HSE06 predicts that Au$_2$CdSiSe$_4$ (I$\bar{4}$2m) has a volume per atom of 25 Å³ per atom.